Computed values

[DD-PBE0 on HSE06 geometries] wurtzite AlN (P63mc), vacancy of N, charge 0, spin 1/2, about Cs symmetry, nucleus: Al with 4 N at 1.88 to 1.89 Å, 3.05 Å from the atom with the most spin: quadrupole coupling eQVzz/h of ²⁷Al = 1.61 MHz, net spin on the atom (in its Voronoi cell) = 0.009 electrons
[PBEsol on HSE06 geometries] alpha-Al2O3 (R-3c), interstitial O next to interstitial O, charge +1, spin 1/2, about C1 symmetry, nucleus: Al with 5 O at 1.77 to 2.11 Å, 2.48 Å from the atom with the most spin (remark: the sign means little, as η is near 1): quadrupole coupling eQVzz/h of ²⁷Al = -7.21 MHz